Calculated properties

According to r2SCAN+D3(BJ), ZrSnS₄ (space group P3m1, No. 156) ((1,1) superlattice) has a V/N of 23.0 Å³/atom. At the GGA-PBEsol level, NaAcSeTe (space group R3m, No. 160) shows a V/N of 32.5 Å³/atom. At the vdW-DF-cx level, MgZn4S4Se (space group R3m) shows a V/N of 21.3 Å³/atom. At the PET-OMAD-S (machine-learned potential) level, Ta3Cd (space group Cmmm) shows a V/N of 18.1 Å³/atom.